Compound  Symmetry  Theory  Imaginary dielectric function ε2 (interband only) at 0.5 eV  Imaginary dielectric function ε2 (interband only) at 0.75 eV  Imaginary dielectric function ε2 (interband only) at 1 eV  Imaginary dielectric function ε2 (interband only) at 1.25 eV  Imaginary dielectric function ε2 (interband only) at 1.5 eV  Imaginary dielectric function ε2 (interband only) at 2 eV
monoclinic H₂Se₂Ti  C2/m, No. 12  r2SCAN+rVV10  2.2  8.0  7.5  8.2  23  3.9
orthorhombic Ag₃Au₄Ga  Immm, No. 71  DFT (r2SCAN)  73  50  32  21  13  6.5